Formula & Symmetry & System & Theory & Remark & Result \\
\hline
ordered Cs0.5Rb0.5SrSb & P4mm & - & AK13 & - & mh* (harmonic average over directions) 1.401 m_0 \\
NbK3O2Se2 & Fmm2 & - & SCAN & - & mh* (harmonic average over directions) 1.864 m_0 \\
In4SiCS2 & I-42m & - & DFT-PBEsol & - & mh* (harmonic average over directions) 0.653 m_0; Voigt–Reuss–Hill shear modulus 29.93 GPa; VRH-averaged elastic modulus E 78.23 GPa; highest Γ-point phonon frequency of the simulation cell 569.4 cm-1; ΔH_mix relative to In2CS (P-4m2) and In2SiS (P-4m2) -3.849 meV/atom; Poisson's ratio (Hill) 0.307 \\
Ga6Al4P8SbAs & Pm & - & DFT-PBEsol & - & mh* (harmonic average over directions) 0.219 m_0; ΔH_mix relative to Ga3Al2P4As (R3m) and Ga3Al2P4Sb (R3m) 1.309 meV/atom \\
ordered Mg0.5Cd0.25Hg0.25Se & Cm & - & DFT-HSE06 & - & mh* (harmonic average over directions) 0.321 m_0; ΔH_mix relative to Cd3HgSe4 (R3m) and Mg3HgSe4 (R3m) 1.302 meV/atom \\
ordered NaLiMg0.5Zn0.5Te2 & Cm & - & DFT-PBEsol & - & mh* (harmonic average over directions) 0.488 m_0; Voigt–Reuss–Hill shear modulus 13.72 GPa; VRH-averaged elastic modulus E 34.98 GPa; highest Γ-point phonon frequency of the simulation cell 359.9 cm-1; ΔH_mix relative to NaLiZnTe2 (P3m1) and NaLiMgTe2 (P3m1) 2.152 meV/atom; Poisson's ratio (Hill) 0.275 \\
In2AsPS6 & Imm2 & - & DFT-r2SCAN & doubtful & mh* (harmonic average over directions) 0.801 m_0 \\
BeHgS2 & I-42d & - & r²SCAN+D3(BJ) & - & mh* (harmonic average over directions) 0.557 m_0 \\
Cs2I3BrF2 & I4mm & - & PBEsol+D3(BJ) & - & mh* (harmonic average over directions) 1.589 m_0 \\
Cs2AgFeCl6 & Fm-3m & - & DFT-r2SCAN & not the ground state; doubtful & mh* (harmonic average over directions) 0.718 m_0 \\
TiZr2S4Se2 & Cm & sheet, 1 ML & rVV10 & - & mh* (harmonic average over directions) 0.285 m_0 \\
CrAsTe & P213 & - & TASK & - & mh* (harmonic average over directions) 0.280 m_0; maximum atom-resolved spin moment 3.420 μ_B \\